DFT results

When TiSiO4 (I41md) is calculated with DFT (PBEsol), the conduction-band effective mass is 1.87 mₑ. When O9Sr3Ti2Zr (Cmmm) is calculated with DFT-LDA, the conduction-band effective mass is 0.57 mₑ.